DFT results

Task: estimate the r2SCAN+rVV10 result for WF$_{6}$ on the bare ZrN(100) surface (0.73 intact molecules per nm²).
Answer: shortest F_ads–Zr_surf bond distance 2.14 Å, shortest W_ads–N_surf bond distance 2.14 Å and largest adsorption-induced change in W-F bond length 0.259 Å

Task: estimate the LAK on r2SCAN geometries result for an In atom (bonded to 5 O; 3.98 Å from the defect) at an O vacancy with one H 2.1 Å away (charge -1; as H on metal; the missing O was bonded to 2 In, 1 Ga and 1 Zn; the metals nearest to the vacant site are In at 1.3 Å, In at 2.1 Å, Ga at 2.3 Å, Zn at 2.7 Å and Ga at 3.4 Å) in InGaZnO$_{4}$ quenched into the amorphous state at 3 K ps⁻¹ (remark: such values missed their lab check, which had only other elements; a learned potential made the glass; metals trap two of the electrons, and in HSE06 such forms are almost never as stable as charge +1).
Answer: ¹¹⁵In NMR quadrupolar coupling parameter C_Q 358 MHz

Q: What does RPBE//rev-vdW-DF2 give for CH3CHO adsorbed on Al/Ru-terminated RuAl(110) (remark: the same calculation in rev-vdW-DF2 missed its lab check on binding energies)?
A: The adsorption free energy in the harmonic approximation at 200 °C and 10 Pa is 0.76 eV, the adsorption free energy in the harmonic approximation at 300 °C and 10 Pa is 1.03 eV and the adsorption free energy in the harmonic approximation at 400 °C and 10 Pa is 1.31 eV.

Task: estimate the DFT-HSE06 result for the B–Na complex ($\mathrm{B_{Si}}$–$\mathrm{Na_{i}}$) in alpha-quartz SiO$_{2}$ (charge -1, spin 1/2, about C1 symmetry, nucleus: Na with 6 O at 2.14 to 2.49 Å, part of the defect, 3.02 Å from the atom with the most spin) (remark: this charge is never the stable one; the isotropic part lacks core polarization).
Answer: principal component of the sodium-23 hyperfine interaction closest to zero 5.07 MHz, intermediate-magnitude principal value of the ²³Na hyperfine tensor 5.47 MHz and ²³Na HFC principal value A$_{i}$ (largest in magnitude) 6.88 MHz

Q: What does optB88-vdW//rev-vdW-DF2 give for CH$_{3}$CH$_{2}$I* → CH$_{2}$CH$_{2}$I* + H* on Ru(0001) with 1.3 2,3-dimethylbutadiene molecules per nm² preadsorbed (1.59 nm² cell, dmbd: 2,3-dimethylbutadiene) (remark: the same calculation in rev-vdW-DF2 missed its lab check on clean surfaces' barriers; any barrier to entering the layer is left out; a reactant or product has no intact minimum; further bonds break past the saddle)?
A: The transition-state energy referenced to the vapor-phase reactant is -1.15 eV.

Q: What does DFT-HSE06 give for the Sn–Zn complex ($\mathrm{Sn_{In}}$–$\mathrm{Zn_{In}}$) in cubic In$_{2}$O$_{3}$ (charge +1, spin 1/2, on the In site with 6 O at a mean 2.19 Å and the In site with 6 O at a mean 2.19 Å, about C1 symmetry, nucleus: In with 6 O at 2.15 to 2.27 Å, 2.27 Å from the atom with the most spin) (remark: a lower, rearranged state exists; the isotropic part lacks core polarization)?
A: The indium-115 isotropic HFC constant is -57.5 MHz and the b(¹¹⁵In) (A∥ = a + 2b) is -1.87 MHz.

Task: estimate the RPBE-D3//r2SCAN+rVV10 result for CF$_{2}$ adsorbate on fluorinated hexagonal La$_{2}$O$_{3}$(0001), σ(F) = 15.0 nm⁻² (0.83 intact molecules per nm²) (remark: not checked against measurements; one of several forms of this termination; the surface is metastable, as it has a lower form).
Answer: adsorption energy (negative if bound) -0.32 eV

Task: estimate the r2SCAN+rVV10 result for a rearranged form of bare C54-TiSi$_{2}$(001), after adsorbing 3.8 N per nm² (in-plane supercell area: 1.57 nm2) (remark: a rebuilt layer, which a real surface needn't reach).
Answer: mean QTAIM (Bader) atomic charge in the starting surface, surface Ti subsequently bonded to 1 added N 1.25 e, post-modification mean Bader charge of surface Ti bound to 1 added N 1.32 e, mean bond length before surface modification of the Ti–Si and Ti–Ti backbonds that stay unbroken (surface Ti that binds 1 of the added N atoms) 2.696 Å and average bond length d$_{avg}$ of unbroken back bonds to Si and Ti (modified surface, surface Ti bonded to 1 added N) 2.697 Å

Q: What does harmonic transition-state theory on rev-vdW-DF2 give for the reaction [CH3][N]1[SiH]2[N]([CH3])[C]12[CH3]* → cyclo[C(CH3)(NCH3)N(CH3)SiH]* on Ni/Si-terminated NiSi(010) (axes b < a < c) (remark: this method missed its lab check on barriers; it probably has a faster way to split; further bonds break past the saddle)?
A: The log10(k_−1/s⁻¹), reverse step, T = 300 °C is 13.1 and the log10 of the reactive sticking coefficient at 300 °C is 0.0.

Q: What does r2SCAN+rVV10 give for a surface O atom (bonded to 2 Hf, and to O of the adsorbate; 0.3 Å below the adsorbate-free surface's top heavy atom) beside adsorbed atomic O on clean monoclinic HfO$_{2}$(001) slab (adsorbate coverage of 0.95 per nm²) (remark: the surface is metastable, as it has a lower form)?
A: The distance from O to its nearest bonded Hf neighbour is 2.23 Å, the maximum bond distance r$_{max}$(O–Hf) is 2.24 Å and the O–O bond length to the adsorbate is 1.49 Å.

Q: What does HSE06-D3(BJ) on r2SCAN+rVV10 geometries give for 2L MoSSe (SMoSe–SeMoS, AbA BcB stacking) (layers pressed together at 1 GPa, registry given from bottom to top, anions as capital letters) (remark: not checked against measurements)?
A: The electrostatic potential offset between vacuum plateaus (top minus bottom) is -46.6 mV.

Q: What does DFT-HSE06 give for a normal Ge–Ge bond carrying an added H atom close to the Ge(001)/GeO$_{2}$ interface (Ge side of interface 1, d = 1.1 Å) (remark: one site in one model; the passivant doesn't stay bonded at the defect; not checked against measurements)?
A: The binding energy (positive = bound) relative to interstitial H located 6.3 Å into the Ge, with the Fermi level at the Ge valence band maximum is 1.44 eV.

Q: What does harmonic transition-state theory on r2SCAN+rVV10//rev-vdW-DF2 give for the reaction Ti(HCl)CpNCl* → TiCpNCl* + HCl* on N/Ti-terminated TiN(100) (remark: the same calculation in rev-vdW-DF2 missed its lab check on barriers; no saddle was found on the path; a reactant or product has no intact minimum)?
A: The log10(k$_{1}$/s⁻¹), forward step, T = 200 °C is 10.6, the log10(k$_{1}$/s⁻¹), forward step, T = 300 °C is 11.3 and the log10(k$_{1}$/s⁻¹), forward step, T = 400 °C is 11.7.

Q: What does DFT-r2SCAN give for sulfur trapped by the cobalt vacancy in CoSi (space group P2$_{1}$3) (sulfur with 3 Co and 5 Si in its coordination shell) (remark: not checked against measurements; the small cell strains the interstitial, raising its energy)?
A: The binding energy E$_{b}$ between the vacancy and the S interstitial (zero-point vibrations omitted, positive if binding is favourable) is 3.18 eV and the interstitial S–vacancy binding energy including zero-point energy (positive = attractive) is 3.21 eV.

Q: What does r2SCAN+rVV10 give for the reaction Ni* + 4 CO(g) → Ni(CO)4(g) at the added Ni atom (originally bonded to 3 Ni) on Ni(111) with an adatom (1.30 nm² cell) (remark: not checked against measurements)?
A: The overall reaction energy per atom removed is -4.27 eV.

Q: What does DFT-HSE06 give for Si-site vanadium next to a C-site vacancy in 4H-SiC (lowest-energy configuration for each charge state) (remark: not checked against measurements)?
A: The defect relaxation volume in charge state -1 at E$_{F}$ = E$_{VBM}$ is -1.3 Å3, the relaxation volume at charge -1, Fermi level at the bottom of the conduction band is -1.7 Å3, the formation energy shift per percent of tensile biaxial (001) strain, q = -1, at E$_{F}$ = E$_{V}$ is -122 meV/% and the dE_f/dε (uniaxial stress ∥ [100], tensile ε > 0, q = -1, E$_{F}$ = E$_{VBM}$) is -48 meV/%.

Q: What does DFT-r2SCAN give for a Ga atom (bonded to 4 O; 3.79 Å from the defect) at interstitial H (charge -1; as H on metal; nearest metals Ga at 1.5 Å, Ga at 3.0 Å, Ga at 3.0 Å, Ga at 3.2 Å and Ga at 3.3 Å) in amorphous In-Ga oxide (In:Ga = 1:5) (remark: such values missed their lab check; a learned potential made the glass; usually not the lowest form at this charge)?
A: The ⁷¹Ga C_Q is 23.0 MHz and the asymmetry parameter of the nuclear quadrupole interaction is 0.42.

Q: What does r2SCAN+rVV10 give for a short-circuited VN(111)/Hf$_{0.5}$Zr$_{0.5}$O$_{2}$(001)/VN(111) capacitor with a polar Pca2_1 film and V-terminated electrodes (8 cation planes thick, ordered alloy, rock-salt VN strained to fit the film, abrupt single-domain model, polarization counted from cubic fluorite, polarized from bottom to top, with one O moved from the film's outermost layer into the electrode at the top interface, one per 79 Å², neutral cell) (remark: not checked against measurements; an electrode reconstructed; the vacancy moved or changed its form; the defect may be spread over several sites)?
A: The optimized distance between the moved O and the nearest N atom is 2.68 Å.

Task: estimate the RPBE ΔSCF on r2SCAN+rVV10 geometries result for an N atom (in C6H12NSi2; bonded to 2 Si, and to 3 Ti of the surface) of reacted SiMe3(NHSiMe3) (split into C6H12NSi2 (on Ti) and 7 × H (on Ti)) on bare Ti(0001) (coverage 0.84 per nm²) (remark: its lab check passed, but had no case like this; other products may be lower).
Answer: N 1s core-level binding energy relative to E$_{F}$ (calibrated against one experimental peak) 397.32 eV

Task: estimate the DD-r2SCAN result for substitutional Ir ($\mathrm{Ir_{Ge}}$) in Ge (lowest-energy configuration for each charge state).
Answer: isotropic elastic dipole in charge state +1 with the Fermi level at the VBM (positive for lattice expansion) -1.3 eV

Task: estimate the DD-PBE0 result for the N$_{2}$ interstitial in amorphous In-Zn oxide with a cation ratio of In:Zn = 2:1 (averaged over sites lining the voids) (remark: a learned potential made the glass; not checked against measurements; a lower hop is often missed; one hop doesn't show how mobile it is).
Answer: lowest barrier for an elementary N$_{2}$ migration step at charge 0 1.28 eV

Task: estimate the rev-vdW-DF2 result for atomic N adsorbed on Si-terminated NbSi$_{2}$(10-12) precovered with 15.6 Si per nm² (periodic surface cell of 1.53 square nanometres) (remark: the surface itself rearranges; the layer rearranges into a lower form than its reference; the layer has a lower arrangement that the search missed; the layer is metastable).
Answer: smallest bond length between N of the adsorbate and Si of the surface 1.74 Å

Task: estimate the PBEsol on rescaled r2SCAN geometries result for helium trapped by the silicon vacancy in Pd$_{2}$Si (space group P-62m) (the lowest of the inequivalent Si sites, He coordinated by 9 Pd, vacancy formation included, He referenced to He gas, removed Si to the pure element) (remark: not checked against measurements).
Answer: E$_{sol}$ (no ZPE) 4.23 eV and heat of solution with the ZPE correction calculated in r2SCAN 4.29 eV

Q: What does DFT-r2SCAN give for CoAl (space group Pm-3m) (under [110] uniaxial compressive stress) (remark: run without spin, though a magnetic state lies lower at the highest stress)?
A: The energy increase ΔE over the unstrained state at 0.8% compressive strain is 0.8 meV per atom, the energy increase ΔE over the unstrained state at 2% compressive strain is 5.2 meV per atom, the energy increase ΔE over the unstrained state at 4% compressive strain is 20.8 meV per atom, the energy increase ΔE over the unstrained state at 6% compressive strain is 46.7 meV per atom, the energy increase ΔE over the unstrained state at 8% compressive strain is 82.4 meV per atom and the energy increase ΔE over the unstrained state at 10% compressive strain is 126.5 meV per atom.